Calculated properties

We ran HSE06 on r²SCAN geometries on an O atom (bonded to 3 Ga; 3.04 Å from the defect) at interstitial H (charge -1; as H on metal; nearest metals Zn at 1.6 Å, In at 2.1 Å, Ga at 2.3 Å, Ga at 2.9 Å and Ga at 3.0 Å) in amorphous InGaZnO4 cooled from the melt at 270 K/ps (remark: such values missed their lab check; a learned potential made the glass; usually not the lowest form at this charge) and found that its ¹⁷O QCC (C_Q) is 5.00 MHz.

When the reaction MoOCl4 → MoOCl2* + Cl* + Cl* (in which further bonds part too, opening one of the surface's Si-O bonds) on dried a-SiO2 with strained, exposed Si sites and 1.4 free OH/nm² (slab cell with a surface area of 1.45 nm²) is calculated with HSE06-D3(BJ)//r²SCAN+rVV10 (remark: r2SCAN+rVV10 missed its lab check on barriers; a lower path may exist; one patch of a glass that a learned potential made; the slab has a lower form), the activation barrier relative to the adsorbed state is 0.03 eV and the energy of the transition state with respect to the separated reactants is -0.89 eV.